First-principles data

compound & symmetry & system & functional & result \\
\hline
HfTa3C4 & Pm-3m & partner: Zn(0001) & a learned potential, on a structure that it relaxed and DFT didn't & work of adhesion to Zn(0001) from a machine-learning potential (structure relaxed with the potential, not with DFT) 1.43 J/m2; W_ad/W_coh with Zn(0001) (MLIP energies and geometry, not DFT-relaxed) 1.185 \\
orthorhombic MoCoP & Pnma, No. 62 & partner: Zn(0001), face: (0 1 1) & a learned potential, on a structure that it relaxed and DFT didn't & work of adhesion to Zn(0001) from a machine-learning potential (structure relaxed with the potential, not with DFT) 2.18 J/m2 \\